| crystal | space group | case | theory | migration barrier for C by vacancies, by a learned potential [eV] | migration barrier for C by vacancies in all three directions, by a learned potential [eV] |
|---|---|---|---|---|---|
| TiTaC2 | R-3m, No. 166 | ion: C, by: vacancy | the learned potential PET-MAD (on structures that it relaxed and DFT didn't) | 3.71 | 3.79 |